Calculated properties

| Compound | Space group | System | Theory | Result |
|---|---|---|---|---|
| RhPtO4 | Cmmm | +0.75% uniaxial strain along [010] | PBEsol | maximum first-shell bond length around rhodium 1.972 angstrom; mean lateral strain ε_lat -0.123 % |
| Co5 Rh2 Ru2 Ta3 | #25 | -3% equibiaxial strain in (001) | PBE | maximum first-shell bond length around rhodium 2.708 angstrom; (001) out-of-plane strain 3.216 % |
| Ru2Rh | Cmcm | -0.8% uniaxial strain along [100] | r²SCAN | maximum first-shell bond length around rhodium 2.734 angstrom; mean lateral strain ε_lat 0.194 % |
| rhodium silicide | #14 | -1.5% equibiaxial strain in (001) | PBE | maximum first-shell bond length around rhodium 3.096 angstrom; (001) out-of-plane strain 2.056 % |
| Cu3 Rh1 | #65 | -0.75% equibiaxial strain in (001) | PBEsol | maximum first-shell bond length around rhodium 2.611 angstrom; (001) out-of-plane strain 0.782 % |
| Ca1 In10 Rh2 Zr1 | #47 | ε_[001] = -1.2%, uniaxial | PBE | maximum first-shell bond length around rhodium 2.783 angstrom; mean lateral strain ε_lat 0.340 % |
| Li1 Rh3 | #44 | +1.6% equibiaxial strain in (100) | PBE | maximum first-shell bond length around rhodium 2.764 angstrom; (100) out-of-plane strain -0.869 % |
| Al6 Ni3 Pt1 Rh2 | #25 | +3% equibiaxial strain in (100) | PBEsol | maximum first-shell bond length around rhodium 3.122 angstrom; (100) out-of-plane strain -2.905 % |
| Al4 Co2 Rh1 Ru1 | #25 | ε_[010] = -0.8%, uniaxial | PBEsol | maximum first-shell bond length around rhodium 2.962 angstrom; mean lateral strain ε_lat 0.202 % |
| Ir1 O4 Rh1 | #31 | ε_[100] = +0.75%, uniaxial | PBEsol | maximum first-shell bond length around rhodium 1.989 angstrom; mean lateral strain ε_lat -0.258 % |
| IrRh | Pmmm | - | r²SCAN | maximum first-shell bond length around rhodium 2.708 angstrom |